## Cs3IrH6 (Fm-3m), (110) surface, 12.7 Å film
TM results
remark: doubtful: it includes the strain energy of another functional's geometry
surface energy: 0.36 J/m2

## Cu4La3Pt2, (001)-oriented film, about 8 Å thick ({10-11} on the underlying hexagonal axes), with Ni for the outermost Cu
DFT (PBEsol) results
calculated band-gap energy: 0.00 eV